Simulation summary

## orthorhombic CaCo2Ga3 (space group Cmcm, #63)
r²SCAN results
energy given off on taking up N2: 2.31 eV per molecule
mass that the first step takes up as N2: 3.8 %

## tetragonal Ta3Ge (space group I-4, #82)
r²SCAN results
energy given off on taking up N2: 5.61 eV per molecule
mass that the first step takes up as N2: 1.5 %